First-principles data

Compound; Case; Theory; Remark; Harmonic wavenumber [cm-1]
(101)-oriented alpha-cristobalite SiO2 with 4.9 Q3 Si-OH surface sites per nm²; band of the O-H stretch of weakly hydrogen-bonded OH bonded to Hf and Si (one mode per cell) at the reacting site after the step O-HfCl3* + MeOH → O-HfCl2(OMe)* + HCl (earlier: HfCl4 binds at O-H and loses Cl as HCl), lateral cell size 1.6 nm²; DFT-PBEsol; "such values missed their lab check in r2SCAN+rVV10; the product may have lower forms"; 3468